DFT results

- single adatom of Cr at a step of type A (square microfacet) on Pd(111): transition-state theory on r2SCAN+rVV10 with PBEsol's prefactor (remark: this method missed its lab check on barriers; the slab's magnetism may be an artefact; only a scale, as the barrier is under 3 kT) per-path rate constant for adatom hopping on the terrace at 100 °C 1.7e+11 s⁻¹, per-path rate constant for adatom hopping on the terrace at 250 °C 3.5e+11 s⁻¹, per-path rate constant for adatom hopping on the terrace at 400 °C 5.3e+11 s⁻¹